Simulation summary

Task: estimate the rSCAN result for SrS₂ (I4/mmm).
Answer: m_e* 1.03 m₀

Q: What does PBE give for a 2D sheet of PbO?
A: The m_e* is 0.41 m₀.

Q: What does optB88-vdW give for Sr₂TiSnO₆ (I4/m) (-1.2% biaxial strain in the (001) plane)?
A: The m_e* is 0.53 m₀.

Q: What does PBEsol give for In2GaAlO6 (Cm)?
A: The m_e* is 0.21 m₀.